Task: estimate the r²SCAN result for trigonal RbHgRhF$_6$ in P312, #149.
Answer: absolute value of the nuclear quadrupole coupling constant of mercury 154 MHz and highest-frequency Hg NQR line 77.1 MHz

Q: What does HSE06 with spin–orbit coupling give for MgIn2Se4 in R-3m?
A: The intrinsic σ/τ along the a axis at 600 K is 6.7e-05 ×10¹⁸ per Ω m s and the relaxation-time-normalized electrical conductivity of the undoped crystal parallel to the c axis at 600 K is 5e-05 ×10¹⁸ per Ω m s.

Task: estimate the r2SCAN with HSE06 band edges result for the point defect Mo$_{V}$ in orthorhombic LaV$_2$O$_6$(IO$_3$) in Pbcm, #57 (crystallographic site 4d, (x, y, z) = (0.18, 0.77, 0.25)) (remark: further charges may be stable).
Answer: (+/0) donor level above the valence band 3.15 eV and donor ionization energy (+/0) 0.80 eV

Q: What does r²SCAN give for monoclinic ordered AgTe$_{0.5}$S$_{1.5}$ in Cc, #9?
A: The per-axis rms displacement of Ag atoms from equilibrium at 298 K is 0.195 Å, the per-axis rms displacement of Te atoms from equilibrium at 298 K is 0.126 Å and the per-axis rms displacement of S atoms from equilibrium at 298 K is 0.140 Å.